DFT results

At the DFT (PBEsol) level, MnCrSi$_2$ [Pmn2$_1$, orthorhombic] (lattice parameters set to TiMnSi$_2$ values) shows an average nearest-neighbor distance ⟨d$_{NN}$⟩ of 2.422 Å and a mean bond length between the Cr site and its 15 nearest neighbours of 2.838 Å.